Calculated properties

r2SCAN with HSE06 band edges + a hydrogenic model with r2SCAN's band mass run on ZnInGaO4 (R3m), P_In, in the growth that favours it most, with chemical potentials relative to the elements of -1.35 eV for P and -0.02 eV for In (remark: not checked against measurements) finished: formation energy E_f of the defect with charge +1 for a Fermi level at the top of the valence band = 0.99 eV, formation energy E_f of the defect with charge 0 for a Fermi level at the top of the valence band = 3.99 eV
r2SCAN+rVV10 run on pristine (10-10) facet of hexagonal wurtzite ZnO, etch step HF(g) → F (on 1 Zn) + H (on 1 O) (HF splitting its H-F bond, starting over Zn and O), 1.34 nm² cell finished: zero-point vibrational energy (ZPVE) contribution to the reaction energy from isolated reactants to product = 0.08 eV
ωB97M-V//ωB97X-D3(BJ) run on the gas-phase dissociative electron attachment e⁻ + Si2H5(NiPr2) → SiH3SiH2NCH(CH3)2 + iPr⁻, parent molecule: (diisopropylamino)disilane (remark: not checked against measurements) finished: thermochemical threshold Eth(0 K) = 3.71 eV
r2SCAN with HSE06 band edges run on anatase TiO2 (I41/amd), Mn_Ti (remark: such peaks were too low in GaN; this method missed its lab check on levels) finished: emission peak energy for radiative hole capture in charge state -1 = 1.93 eV
r2SCAN run on zinc-blende Ge0.5Si0.5 (F-43m), Li_Ge finished: nearest-neighbour distance dNN of Li (neighbour: Si), charge 0 = 2.42 angstrom, magnitude of the Li displacement from its lattice site for defect charge 0 = 0.42 angstrom, nearest-neighbour distance dNN of Li (neighbour: Ge), charge -1 = 2.51 angstrom, magnitude of the Li displacement from its lattice site for defect charge -1 = 2.24 angstrom, nearest-neighbour distance dNN of Li (neighbour: Ge), charge -2 = 2.52 angstrom, magnitude of the Li displacement from its lattice site for defect charge -2 = 2.22 angstrom
PBEsol run on tetragonal (P42/nmc) Hf0.5Zr0.5O2 with La on 12.5% of the cation sites and F on 6.25% of the anion sites, stress-free, one quasi-random Hf14Zr14La4O60F4 cell (remark: not checked against measurements; the tetragonal cell is distorted, and is tetragonal only on average) finished: short lattice constant of the pseudocubic cell = 5.173 angstrom, intermediate pseudocubic lattice parameter = 5.181 angstrom, longest pseudocubic lattice constant = 5.223 angstrom
DD-RSH-CAM run on ZnSe, P_Zn finished: ZPL energy for hole capture by the 0 charge state = 1.88 eV, Franck–Condon shift for hole capture at charge 0 = 0.93 eV, ⟨ħω⟩ (h⁺ capture, initial q = 0) = 13 meV, lower bound on the electron–phonon coupling strength (Huang–Rhys S) for hole capture at defect charge 0 = 73.8, classical NMP hole-capture barrier (initial charge state 0) = 0.24 eV, emission peak energy for radiative hole capture in charge state 0 = 0.94 eV
TASK on r2SCAN geometries run on 4H-SiC (P63mc) with Sn on 2.08% of the Si sites (1.0×10²¹ cm⁻³), periodic array of neutral dopants, site beside 4 C (hexagonal), at the undoped r2SCAN lattice, site symmetry 3m, no spin-orbit coupling (remark: the same calculation in HSE06 missed its lab check; another form is close in energy, and other methods may prefer it) finished: calculated doping-induced band gap change between the host-like band edges = 0.010 eV
one-shot HSE06 on r2SCAN+rVV10 orbitals and geometries run on freestanding (100)-oriented cubic fluorite CeO2 (Fm-3m) film 5 cation layers thick, bare (remark: this method missed its lab check; the k-mesh can miss a band edge) finished: ionization energy (IE) from the bulk VBM to the mean vacuum level of the two faces = 8.12 eV
ωB97M-V/SMD//B3LYP-D4 with 12 explicit outer waters run on the aqueous equilibrium [LaF(H2O)8]²⁺ + F⁻ ⇌ [LaF2(H2O)6]⁺ + 2 H2O (remark: this method missed its lab check; the method's mean absolute error on like measurements is 1.8 log units) finished: log10 of the complex formation constant at 25 °C = 0.2, ΔrG° at 25 °C = -1.1 kJ mol⁻¹
RPBE run on CsCl-type RhAl containing a Σ17 (530)[001] symmetric tilt boundary (remark: not checked against measurements) finished: grain boundary formation energy = 1.380 J/m^2
transition-state theory on optB88-vdW//r2SCAN+rVV10 run on bare W(110), reaction Hf(NMe2)4 → Hf(NMe2)3* + NMe2* (Hf(NMe2)4 = tetrakis(dimethylamido)hafnium) at a full inhibitor layer of (diethylamino)trimethylsilane (bound by SiMe3(NEt2) → SiC7H18N* + ½ H2; 2.0 per nm²), 1.48 nm² cell, gas at 10 Pa (remark: not checked against measurements; an unconfirmed saddle; its electronic state is in doubt; other bonds change too; the inhibitors move aside, over an unknown barrier; with estimated vibrations) finished: log k (base 10, k in s⁻¹) for the surface reaction from the adsorbed state at 250 °C = -12.9
CCSD(T)//ωB97X-D3(BJ) run on gas-phase dissociative electron attachment e⁻ + B(iPr)Cl2 → B(iPr)Cl⁻ + Cl (remark: not checked against measurements) finished: thermochemical threshold Eth(0 K) = 4.41 eV
DD-RSH-CAM run on GaAs, Pt_i (remark: a lower state may be missing; a further charge may be stable; this method missed its lab check) finished: lowest stable charge state q = 0.00 e
binary-encounter-Bethe (BEB) theory on Hartree-Fock orbitals with an ωB97M-V threshold run on gaseous SiF(SH), name: fluoro(sulfanyl)silicon (remark: not checked against measurements) finished: total electron-impact ionization cross section at 10 eV = 0.0619 Å², total electron-impact ionization cross section at 12 eV = 0.592 Å², total electron-impact ionization cross section at 15 eV = 1.57 Å², total electron-impact ionization cross section at 20 eV = 3.31 Å², total electron-impact ionization cross section at 30 eV = 5.69 Å², total electron-impact ionization cross section at 50 eV = 7.45 Å²
a collision-limit estimate on PBE0-D3(BJ) run on gas-phase reaction In(allyl)3 → In(allyl)2 + allyl (remark: not checked against measurements) finished: upper-bound log10 k(p→∞) at 200 °C, with k in s⁻¹ = 0.7, upper-bound log10 k(p→∞) at 300 °C, with k in s⁻¹ = 4.0, upper-bound log10 k(p→∞) at 400 °C, with k in s⁻¹ = 6.4
r2SCAN on HSE06 geometries run on monoclinic HfO2 (P21/c), N_O-Al_Hf associate, charge +1, spin 1/2, on the O site with 3 Hf at a mean 2.08 Å, about C1 symmetry, nucleus: N with 1 O at 1.37 Å, 1 Al at 1.88 Å and 1 Hf at 2.14 Å, part of the defect and with the most spin (remark: this charge is never the stable one; in a test radical the isotropic part was over 25% off the all-electron value) finished: isotropic part of the nitrogen-14 hyperfine tensor = 57.7 MHz, nitrogen-14 anisotropic hyperfine parameter (A∥ − a)/2 = 41.4 MHz
r2SCAN run on an O vacancy holding one H in amorphous In2O3, mean over sites (remark: a learned potential made the glass; not checked against measurements; only 7 of 21 sites gave a value; leaves out levels buried in the valence band, so may be too shallow; some of its traps are shallow in r2SCAN, and may ionise in a larger cell) finished: position of the filled Kohn-Sham defect state relative to the CBM, q = -1 = 0.08 eV
rev-vdW-DF2 run on atomic N surface species on the Si-terminated (110) face of Mo5Si3 finished: nearest-neighbour N_ads–Si_surf distance = 1.80 angstrom, nearest-neighbour N_ads–Mo_surf distance = 1.99 angstrom
transition-state theory on r2SCAN+rVV10 run on amorphous Al2O3 with 7.2 OH per nm², reaction [C6H5N]H* + MoCp2H2 → [C6H5N]MoH(C5H5)2* + H2 (MoCp2H2 = bis(cyclopentadienyl)dihydridomolybdenum) at a full inhibitor layer of aniline (bound by aniline + OH* → C6H6N* + H2O; 4.5 per nm²), 1.11 nm² cell, gas at 10 Pa (remark: not checked against measurements; from a constrained structure, not a true saddle; one patch of a glass that a learned potential made; the final products' energy is unknown; the slab has a lower form; with estimated vibrations) finished: lg(r_net / s⁻¹) per site, competing pathways excluded, T = 150 °C = -71.8, lg(r_net / s⁻¹) per site, competing pathways excluded, T = 250 °C = -58.2, lg(r_net / s⁻¹) per site, competing pathways excluded, T = 350 °C = -49.0
r2SCAN run on La-doped m-ZrO2 (P21/c, 6.25% cation substitution, 1.56% of O sites vacant for charge compensation, dopants filling successive cation planes normal to the polar-phase c axis), stress-free, Zr30La2O63 cell (remark: not checked against measurements) finished: direction-averaged optical permittivity = 4.81
scalar-relativistic r2SCAN run on single gas-phase pair of neutral C and Hg atoms, lowest electronic state found, relative to the separate atoms (remark: not checked against measurements) finished: interaction energy at a separation of 1.1 Å = 33.69 eV, interaction energy at a separation of 1.2 Å = 20.68 eV, interaction energy at a separation of 1.3 Å = 12.40 eV, interaction energy at a separation of 1.4 Å = 7.113 eV, interaction energy at a separation of 1.5 Å = 3.769 eV, interaction energy at a separation of 1.6 Å = 1.686 eV
ωB97X-D3(BJ) run on gaseous GeH3(OiPr), name: isopropoxygermane finished: zero-point energy correction = 3.336 eV
HSE06 + Boltzmann transport with a constant mean free path run on FeB-type YNi (Pnma), r2SCAN structure, axes b < c < a (remark: the same calculation in r2SCAN missed its lab check; so anisotropic that a polycrystal's value can lie far from the mean) finished: apparent carrier density 1/(e·abs(⟨RH⟩)) at 295 K = 40.7 ×10²² cm⁻³, ratio of Hall mobility to mean free path (in nm) at 295 K = 0.102 cm² V⁻¹ s⁻¹
PBE0-D3(BJ)//ωB97X-D3(BJ) run on gas-phase dissociative ionization e⁻ + SiMe3(CF3) → SiMe3⁺ + CF3 + 2 e⁻ (remark: not checked against measurements) finished: thermochemical threshold Eth(0 K) = 10.00 eV
r2SCAN run on HfO2 in the tetragonal P42/nmc structure with Fe replacing 12.5% of the cations, charge-balanced by vacancies on 3.12% of the O sites, stress-free, one quasi-random Hf28Fe4O62 cell (remark: not checked against measurements; the tetragonal cell is distorted, and is tetragonal only on average) finished: calculated band gap (counting any defect levels) = 1.71 eV
CCSD(T)//ωB97X-D3(BJ) run on the gas-phase dissociative ionization e⁻ + AlMe(NHMe) → Al(NHMe) + CH3⁺ + 2 e⁻ (remark: not checked against measurements) finished: thermochemical threshold Eth(0 K) = 11.46 eV
rev-vdW-DF2 run on CF3 adsorbate on Ir(211) (remark: this method missed its lab check) finished: ΔE_form with HF, CH4 and H2 gases as the energy reference = 1.73 eV
DD-PBE0 run on F on O's site in amorphous Ga-Zn oxide (Ga:Zn = 1:5), at an O site originally bonded to Ga at 1.82 Å, Ga at 1.84 Å, Zn at 1.98 Å (remark: a learned potential made the glass; not checked against measurements; one site in one model) finished: energy of the oxygen vacancy filling reaction with half a molecule of F2 (defect charge 0 unfilled and +1 filled, Fermi level at the conduction band minimum, negative if favoured) = -3.76 eV, energy of the oxygen vacancy filling reaction with half a molecule of F2 (defect charge +2 unfilled and +1 filled, Fermi level at the conduction band minimum, negative if favoured) = -4.92 eV
rev-vdW-DF2 run on clean silver (111) surface, ordered monolayer of the thiol C8H18S (R-SH → RS* + ½ H2, R = octyl) (remark: not checked against measurements; without the metal adatoms that real thiolates bind; a small difference, which magnifies errors) finished: differential reaction energy per molecule from 3.97 to 4.63 molecules/nm² (negative = favorable) = -1.5 eV, differential reaction energy per molecule from 4.63 to 5.56 molecules/nm² (negative = favorable) = -1.0 eV
transition-state theory on r2SCAN+rVV10 run on amorphous SiO2 with 4.1 OH per nm², reaction O-H* + MoO2Cl2 → O-MoO2Cl* + HCl at a full inhibitor layer of bis(dimethylamino)dimethylsilane (bound by SiMe2(NMe2)2 + H* → SiC4H12N* + C2H7N; 2.1 per nm²), less one molecule per cell,, 1.45 nm² cell, gas at 10 Pa (remark: not checked against measurements; one patch of a glass that a learned potential made; the reference layer relaxed to a lower form; the slab has a lower form; with estimated vibrations) finished: Arrhenius activation energy of the gaseous product's desorption step, 400 °C = 0.35 eV, log10 of the pre-exponential factor for product desorption in s⁻¹ at 400 °C = 15.7, log10[k_des(product) (s⁻¹)] at 400 °C = 13.1
r2SCAN+rVV10 run on Si(100)-(2×1), with one OH and one H on each dimer, and every OH on the same side of the row, C atom (in C5H9N2, which has no bond to the surface; bonded to H, C and N; one of 2 alike) of reacted 1,3-dimethylimidazol-2-ylidene (turned into C5H9N2 (with H from the slab, with no bond to the surface)), coverage 0.85 per nm² (remark: other products may be lower) finished: d(C–H) = 1.08 angstrom, r(C-C) = 1.36 angstrom, d(C–N) = 1.37 angstrom, Δz above the uppermost heavy atom of the adsorbate-free surface = 2.3 angstrom